RhAl (CsCl prototype), Σ3 (112)[1-10] symmetric tilt grain boundary, S on Rh site, solute replacing Rh at 1.4 Å from the GB plane, coverage of 1 atom per 0.87 nm²
functional: r2SCAN
remark: not checked against measurements
ΔE_seg from a substitutional site in bulk RhAl (negative = attractive): -1.56 eV